Simulation summary

Task: estimate the one-shot HSE06 on r2SCAN+rVV10 orbitals and geometries result for a free-standing (001) film of 6 cation layers cut from tetragonal (P42/nmc) HfO2 (indexed on a 3.6 × 3.6 × 5.2 Å cell, with 2 HCl taken up on each face per 25 Å² cell) (remark: this method missed its lab check; sensitive to the arrangement of H; the k-mesh can miss a band edge).
Answer: ionization energy (IE) from the bulk VBM to the mean vacuum level of the two faces 9.91 eV

Q: What does one-shot HSE06 on r2SCAN+rVV10 orbitals and geometries give for an m-Hf$_{0.5}$Zr$_{0.5}$O$_{2}$ (-111) slab in vacuum (P21/c, 5 cation layers) (Hf and Zr in alternate planes, with 2 × (O replaced by 2 F) on each face per 44 Å² cell) (remark: this method missed its lab check; the k-mesh can miss a band edge)?
A: The bulk-referenced ionization potential on the side with the higher vacuum level is 9.87 eV and the ionization energy from the bulk VBM at the surface with the lower vacuum level is 9.00 eV.

Task: estimate the r2SCAN+rVV10 result for a slab model of the orthorhombic Pca21 ZrO$_{2}$ (100) surface (free-standing, 6 cation layers) (polar axis c, with 1 H2O taken up on each face per 26 Å² cell) (remark: the same calculation in HSE06 missed its lab check; sensitive to the arrangement of H; the k-mesh can miss a band edge).
Answer: ionization energy (IE) from the bulk VBM to the mean vacuum level of the two faces 7.17 eV